First-principles data

DFT-PBEsol run on WS2, neutral V_W in a sheet, 36 atoms/cell finished: ionization potential = 5.63 eV
PBE+D3(BJ) run on WZrS3Se (space group P3m1), neutral S-on-Se antisite, 24-atom cell, from the pure elements finished: formation energy = -0.42 eV
DFT-HSE06 run on SnPtS4 (space group C2/m), atomically thin sheet, 3L finished: electron affinity = 4.86 eV
DFT (LDA) run on Mg3NP (space group Pnma) (remark: doubtful: it includes the strain energy of another functional's geometry) finished: formation energy = -0.98 eV/atom
DFT-r2SCAN run on RbKTiCl6 (space group F-43m) (remark: doubtful: the cell and its end members may not have kept one structure) finished: energy of mixing from K2TiCl6 and Rb2TiCl6 in the Fm-3m structure = 1.034 meV/atom
DFT-PBE run on NbSeTe (space group Cm), neutral V_Te (site 1 of 3), 27 atoms/cell finished: density of states within about 0.4 eV of the Fermi level = 0.472 states/eV per atom
DFT-PBEsol run on (100) rutile TiO2 surface (space group P4_2/mnm), 9.2 Å slab finished: electron affinity = 5.26 eV [lab value: TiO2 (rutile, P42/mnm): electron affinity = 3.9 eV (approximate)]
DFT-r2SCAN run on WSnTe3Se (space group C2/m) finished: density = 6.689 g/cm³, mean distance to the nearest neighbour = 2.698 Å, lattice constant a = 14.44 Å, lattice constant b = 7.242 Å, lattice constant c = 8.983 Å, β of the conventional cell = 126.1 °
PBE+D3(BJ) run on MnSnH3 (space group Cmcm), atomically thin sheet, 1L nanosheet finished: cleavage energy = 0.55 J/m2
DFT-r2SCAN run on Hf2TiC3 (space group I4/mmm) finished: density of states within about 0.2 eV of the Fermi level = 0.123 states/eV per atom
PET-OMat-S (machine-learned potential) run on Hf8Zr4AlGa3 (space group Fmm2) finished: highest zone-centre vibration of the computed cell = 230.3 cm⁻¹
DFT-r2SCAN run on CsSnI2Cl (space group P4/mmm) finished: hole mass (harmonic mean over directions) = 0.054 m_e
DFT-PBEsol run on (11-20) O3-LiCoO2 surface, 8.5 Å slab (remark: doubtful: it includes the strain energy of another functional's geometry) finished: surface energy = 2.30 J/m2
DFT-PBEsol run on (111) L12 Fe3Pt surface (space group Pm-3m), 4.2 Å slab finished: surface energy = 2.23 J/m2
PET-MAD-S 1.6 (machine-learned potential) run on (11-20) CuPt-ordered InSb0.5As0.5 surface, 8.9 Å slab finished: surface energy = 0.47 J/m2
DFT-PBEsol run on W2MoSi6 (space group C222), Re_Mo, 1 out of 4 finished: substitution energy = 1.26 eV
PBE+D3(BJ) run on CuZn2InSe4 (space group I-42m), neutral Zn vacancy, 32-atom cell, from the pure elements (remark: doubtful: it includes the strain energy of another functional's geometry) finished: formation energy = 2.25 eV
DFT-PBE run on TeSe (space group C2), P substituting for Te (site 2 of 2), 1 in 18 finished: lattice constant a = 13.42 Å, lattice constant b = 4.403 Å, lattice constant c = 7.828 Å, mean distance from the doped site to its 2 nearest neighbours = 2.307 Å, change in volume per atom = -2.155 %
DFT-r2SCAN run on (010) TlTaS3 surface (space group Pnma), 3.5 Å slab finished: electron affinity = 5.01 eV
DFT (LDA) run on Suzuki phase Na6MnCl8 finished: largest spin moment on one atom = 4.308 μB
DFT-PBE run on Zn2Sn3O8 (space group P6_3mc), Bi_Zn (6-fold site), 1 out of 4 (remark: doubtful) finished: substitution energy = 1.28 eV
PET-OMat-S (machine-learned potential) run on Si5C3 (space group P-43m) finished: volume = 12.7 Å³/atom
DFT-PBE run on (001) ordered NiGe0.5Si0.5 surface (space group P2_1), 9.4 Å slab finished: surface energy = 0.70 J/m2
DFT-r2SCAN run on (100) KAgSb2S4 surface (space group C2), 6.8 Å slab finished: mean distance to the nearest neighbour = 2.533 Å, distance between the film's outermost nuclei = 6.147 Å, shortest distance between two atoms = 2.433 Å